Simulation summary

[DFT-HSE06] LiZrCu4 (space group F-43m), +4.5% shear strain between [110] and [001]: min. optical phonon freq. at Γ (imag. as negative) = 97.92 cm⁻¹
[DFT-r2SCAN] triclinic Ga₂O₃S₃Si₂ (space group No. 1), on the lattice of Al2Si2S3O3: min. optical phonon freq. at Γ (imag. as negative) = 101.9 cm⁻¹, average high-frequency dielectric constant = 5.576, long-wavelength index of refraction (isotropic average) = 2.361
[DFT-PBEsol] orthorhombic NiSi₃TiZr (space group No. 38): min. optical phonon freq. at Γ (imag. as negative) = 104.6 cm⁻¹
[DFT-HSE06] tetragonal P₅Ti₄ (space group No. 87): min. optical phonon freq. at Γ (imag. as negative) = 148.8 cm⁻¹
[PET-OMAD-S (machine-learned potential)] Ba2Nb2O7 (space group C2/m): min. optical phonon freq. at Γ (imag. as negative) = 58.94 cm⁻¹
[DFT-HSE06] YAu (space group Cmcm): min. optical phonon freq. at Γ (imag. as negative) = 71.20 cm⁻¹
[DFT-PBEsol] orthorhombic Ag₂K₂Se₄Ti (space group No. 21): min. optical phonon freq. at Γ (imag. as negative) = 34.92 cm⁻¹, average high-frequency dielectric constant = 5.909, long-wavelength index of refraction (isotropic average) = 2.431
[BEEF-vdW] Co3Ga2Al (space group P4/mmm): min. optical phonon freq. at Γ (imag. as negative) = 128.3 cm⁻¹
[DFT-r2SCAN] MoSi2 (space group P4/mmm), on the lattice of FeSi2: min. optical phonon freq. at Γ (imag. as negative) = 235.1 cm⁻¹
[SevenNet-l3i5 (machine-learned potential)] orthorhombic Al₂AsGa₂N₃ (space group No. 25) (remark: doubtful: it relaxed to a cell whose proportions differ from the given one's by over 8%): min. optical phonon freq. at Γ (imag. as negative) = 85.47 cm⁻¹
[rVV10] dehydroxylated pyrophyllite (Al₂O₁₁Si₄) (space group No. 2), +2.25% biaxial strain in the (001) plane: min. optical phonon freq. at Γ (imag. as negative) = 90.81 cm⁻¹
[MACE-MPA-0 (machine-learned potential)] CoSn2 (space group Fm-3m), -0.5% biaxial strain in the (001) plane: min. optical phonon freq. at Γ (imag. as negative) = 146.3 cm⁻¹
[DFT (LDA)] tetragonal Br₂ClInMg (space group No. 123): min. optical phonon freq. at Γ (imag. as negative) = -37.13 cm⁻¹
[DFT-PBEsol] tetragonal AsIn₄PSb₂ (space group No. 82): min. optical phonon freq. at Γ (imag. as negative) = 43.33 cm⁻¹
[rVV10] monoclinic MoS₄Sn (space group No. 8): min. optical phonon freq. at Γ (imag. as negative) = 55.42 cm⁻¹
[HISS+SOC] cubic Ba₂LuO₆P (space group No. 225), +1.6% biaxial strain in the (001) plane, other dimensions held: min. optical phonon freq. at Γ (imag. as negative) = 135.6 cm⁻¹